Simulation summary

Mg2NiAg in No. 225 was studied in r²SCAN, where its N(E) within ~0.4 eV of EF equals 0.409 states/eV per atom.

Within rVV10, a free-standing 2D crystal of Mo4S5Se2Te in No. 6 (number of layers: 3) (remark: doubtful) is found to have a conduction band minimum below the vacuum level of 4.00 eV.

Within r²SCAN, a neutral Mn-on-Mo antisite in Mo2CrMn3 in No. 166 (24-atom host supercell) (remark: doubtful) is found to have a N(E) within ~0.4 eV of EF of 0.947 states/eV per atom, a degree of spin polarisation around EF of -2.40 %, a net magnetic moment of the simulation cell (spin only) of 19.96 μB and a largest single-site spin moment (m_max) of 3.559 μB.

Within r²SCAN, a FeCo5(110) slab in No. 123 (d_slab = 10.4 Å) is found to have a WF of 4.37 eV.

Within r²SCAN, a Ti dopant on a Sn site in ilmenite-type ZnSnO3 (1 out of 8) is found to have a substitutional energy of -4.40 eV.

Within DD-r²SCANH, a Ta dopant on a Cu site in 3R-CuAlO2 (25% Ta doping) is found to have a net magnetic moment of the simulation cell (spin only) of 1.998 μB and a largest single-site spin moment (m_max) of 1.052 μB.

Within PBEsol, a Mo dopant on a vanadium site (site 2 of 2) in NbV4B6 in No. 65 (1 out of 16) is found to have a unit cell dimension a of 3.002 Å, a b lattice parameter of 21.36 Å, a lattice parameter c of 3.095 Å, an average distance from the dopant site to its 7 nearest neighbors of 2.294 Å and a volumetric strain based on volume per atom of 0.658 %.

Within SCAN+rVV10, a neutral Br monovacancy (6-fold site) in K4GaBr5 in No. 79 (30-atom host supercell) is found to have a net magnetic moment of the simulation cell (spin only) of 1 μB and a largest single-site spin moment (m_max) of 0.168 μB.

A neutral Ag-on-Cr antisite in Rb2AgCrCl6 in Fm-3m (40-atom cell) was studied in PBEsol+DMFT, where its long-time d-shell moment in the paramagnet (maximum over sites) equals 3.230 μB and its largest instantaneous d-shell magnetic moment equals 3.404 μB.

Within PBEsol, a neutral Mg-on-Cd antisite (site 3 of 3) in Mg3Cd3S5Te in Cm (36-atom cell, from the pure elements) is found to have a defect formation enthalpy ΔHf of -1.53 eV.

Within r²SCAN, a free-standing 2D crystal of ZrWMoS6 is found to have a valence band maximum below the vacuum level of 6.32 eV.

Within r²SCAN+rVV10, an I dopant on a Te site (site 3 of 3) in ZrMoSeTe3 in No. 156 (1 out of 12) is found to have a unit cell dimension a of 3.669 Å, a lattice parameter c of 13.92 Å, an average distance from the dopant site to its 3 nearest neighbors of 2.962 Å and a volumetric strain based on volume per atom of 0.210 %.

Within WC, a neutral Pd-on-Au antisite (next to 5 Au and 5 Zr) in Zr2PdAu3 in No. 99 (24-atom host supercell) is found to have a N(E) within ~0.4 eV of EF of 0.441 states/eV per atom.

KLaZr2O6 in C2/m was studied in r²SCAN, where its compression modulus equals 83 GPa.

Within PBEsol, BaMg2P2O8 in P-3 is found to have a compression modulus of 74 GPa.

a La6ZnIn(100) slab in No. 139 (d_slab = 13.2 Å) was studied in LDA, where its N(E) within ~0.2 eV of EF equals 1.197 states/eV per atom.

Within PBEsol, a film with its surfaces parallel to the (110) planes of CoPt5 (thickness ≈ 8 Å, indexed as {100} in the underlying cubic cell, Ni substituted for the outermost Co) is found to have an avg. NN distance rNN of 2.624 Å, a separation of the outermost nuclei along the surface normal of 5.744 Å and a nearest-neighbour distance from a substitution site to the rest of the slab of 2.506 Å.

Within HSE06, Sr3Cu2Ga7 in No. 12 (remark: doubtful: it includes the strain energy of another functional's geometry) is found to have a ΔHf of -0.35 eV atom⁻¹.

Within SOGGA, wolframite-type GaTaO4 in No. 13 (remark: doubtful: it includes the strain energy of another functional's geometry) is found to have a ΔHf of -2.48 eV atom⁻¹.

a Ba3In2Bi4(010) slab in No. 12 (d_slab = 4.9 Å) was studied in PBEsol, where its N(E) within ~0.2 eV of EF equals 0.397 states/eV per atom.

A P dopant on a Te site (next to 6 Te) in PbTe3 in No. 129 (1 out of 24) was studied in vdW-DF (remark: doubtful: it includes the strain energy of another functional's geometry), where its substitutional energy equals 0.95 eV.

A neutral F vacancy in FrSrF3 in Pm-3m (35-atom cell, from the pure elements) was studied in PBEsol, where its defect formation enthalpy ΔHf equals 6.14 eV.

A neutral Sc vacancy (site 2 of 2) in Sc2GaAl2N5 in R3m (40-atom cell) was studied in r²SCAN+D3(BJ) (remark: doubtful: the moment doesn't fit the electron count, so bands are partly filled on this k-mesh), where its calculated largest eigenvalue gap in the neighborhood of the Fermi level equals 1.512 eV and its calculated HOMO-LUMO gap equals 0.000 eV.

A film with its surfaces parallel to the (110) planes of Mg3Ir2Ag (thickness t ≈ 11 Å (ordered-cell indices), Au substitution at the outermost Ag sites) was studied in HISS (remark: doubtful: the k-mesh, or the interpolation on it, may be too coarse), where its WF equals 4.37 eV.